Calculated properties

HBr-treated amorphous InGaZnO$_4$ (bare before treatment, 3.4 HBr/nm² adsorbed), simulation cell with a 1.16 nm² cross-section parallel to the surface by r2SCAN+rVV10 (remark: a rebuilt layer, which a real surface needn't reach; from a provisional projection; one patch of a glass that a learned potential made) → mean ICOHP of the intact back bonds to Ga, In, Zn before the modification (surface O bonded to 1 H of the added atoms) -5.16 eV, mean ICOHP of the intact back bonds to Ga, In, Zn after the modification (surface O bonded to 1 H of the added atoms) -3.69 eV
reaction Mo((CH3)3CN)2(N(CH3)2)2(g) → Mo(s) + (CH3)3CNH2(g) + CH3C(CH2)CH3(g) + 2 CH3NCH2(g) + 1/2 H2(g) + 1/2 N2(g) by RPBE//rev-vdW-DF2 (remark: this method missed its lab check, putting depositions too far uphill) → electronic energy of reaction 1.46 eV, Gibbs free energy of reaction at 200 °C and 1 bar partial pressure of each gas -1.81 eV, Gibbs free energy of reaction at 300 °C and 1 bar partial pressure of each gas -2.42 eV, Gibbs free energy of reaction at 400 °C and 1 bar partial pressure of each gas -3.03 eV
gas-phase dissociative ionization e⁻ + GeH(OMe)2 → GeH(OMe)⁺ + OCH3 + 2 e⁻ by r2SCAN-D4//ωB97X-D3(BJ) (remark: not checked against measurements) → 0 K thermochemical threshold energy 10.76 eV
gas-phase dissociative electron attachment e⁻ + GaMe2(CF3) → GaMe2⁻ + CF3 by r2SCAN-D4//ωB97X-D3(BJ) (remark: not checked against measurements) → 0 K thermochemical threshold energy 2.17 eV